DFT results

compound	space group	system	functional	remark	result
KY2ThSb2Te2	R-3m	-	r2SCAN+rVV10	-	net magnetic moment 0.00 μB per atom
SbS	C2/c	-	DFT-PBEsol	-	computed least direct gap 0.50 eV
NiAl32Sb32	P-43m	interstitial H	the study of a defect (r2SCAN, against HSE06's band edges)	-	defect's formation energy in mid-gap, under the growth that favours it 0.91 eV
Ta3Nb3Sb2	P4mm	-	DFT-r2SCAN	-	formation energy -0.12 eV per atom
Ba2Ti3O8	C2/m	-	DFT-HSE06	-	computed band gap 4.33 eV
D88 Zr5Si3	-	(10-10) slab	DFT-r2SCAN	-	surface energy 2.16 J/m²
HgZnSi2As4	I-4	-	r2SCAN+rVV10	-	density 5.75 g/cm³; energy above competing phases 28 meV/atom; cohesive energy 3.18 eV/atom
LaPd2Pb	Pmma	-	DFT-r2SCAN	-	net magnetic moment 0.00 μB per atom
NaAlSi2C3	P42/mmc	-	HSE06 with spin-orbit coupling	-	computed band gap 1.48 eV
NdAlO3	Imma	-	DFT-HSE06	4f levels left out	computed least direct gap 5.27 eV; computed band gap with spin-orbit coupling 5.19 eV
YPt2Cu6Au4	Immm	(011) slab	RPBE	on the Au side of (011), nearest to Cu and Pt	energy of CO2's fragments side by side in RPBE 0.89 eV
Sc12AlSe16	P-4m2	-	DFT-r2SCAN	-	bulk modulus 70 GPa
ScRe3N6	P63/mcm	-	DFT-r2SCAN	-	shear modulus 141 GPa; Young's modulus 348 GPa
BeCN2	Pbcm	-	DFT-r2SCAN	-	shear modulus 73 GPa; Young's modulus 180 GPa
TaPt3	Pm-3m	-	DFT-r2SCAN	-	density 20.34 g/cm³; energy above competing phases 200 meV/atom; cohesive energy 6.78 eV/atom; states at Fermi level 1.31 per eV per atom
FeIr(BO3)2	R-3	-	r2SCAN+U	-	shear modulus 102 GPa; Young's modulus 265 GPa
Ca2As2O7	C2	-	r2SCAN+rVV10	-	flatness of the equilibrium shape 1.03
YAlGeTe	P-3m1	-	r2SCAN+rVV10	-	bulk modulus 38 GPa
Mg3SiTe	R-3m	-	an optimally tuned hybrid (PBE-based)	-	tuned share of exact exchange at short range 19.8 %; spread of the Wannier function that it's tuned on 4.20 Å²
sanbornite (BaSi2O5)	-	(010) slab	r2SCAN+rVV10	from the mean of two faces 2.0 eV apart	semilocal ionisation energy 6.77 eV; semilocal electron affinity 1.33 eV
Cu3VSe4	Pmn21	(110) slab	DFT-r2SCAN	-	surface energy 0.31 J/m²
Ba6SrCuSn8O24	Cm	-	r2SCANh	-	formation energy -2.30 eV per atom
CsRh8Zn2Ga2As3	P4/mmm	-	DFT-r2SCAN	-	shear modulus 51 GPa; Young's modulus 128 GPa
Ge2TeSe	R3m	-	the study of doping limits (r2SCAN+rVV10, against HSE06's band edges)	-	n-type doping limit below the conduction-band bottom 0.25 eV; p-type doping limit above the valence-band top -1.05 eV
FeNi2Rh3	Cmmm	-	DFT-r2SCAN	the magnetic order is undecided	largest atomic moment 3.31 μB; magnetisation 1.09 T; size of the spin polarisation at Fermi level 33 %; lead of parallel spins over the best other order 7 meV per magnetic atom
Cd2AlSbO6	P21/c	-	DFT-HSE06	-	computed least direct gap 3.37 eV; computed band gap with spin-orbit coupling 3.37 eV
CaMgSi	P4/nmm	-	vdW-DF-cx	-	net magnetic moment 0.00 μB per atom
Hg4GeS6	Cc	-	DD-r2SCANH with spin-orbit coupling	-	computed band gap 1.20 eV
WNi13Pd2Al4	P4/m	-	DFT-r2SCAN	the magnetic order is undecided	net magnetic moment 0.07 μB per atom
Gd2O2(CO3)	Pnma	-	DFT-r2SCAN	-	volume 12.7 Å³ per atom
K7LiPb8O12	R3	-	DFT-HSE06	-	computed band gap 2.33 eV
Y4Bi2ScInS12	C2/c	-	DFT-HSE06	-	formation energy -1.58 eV per atom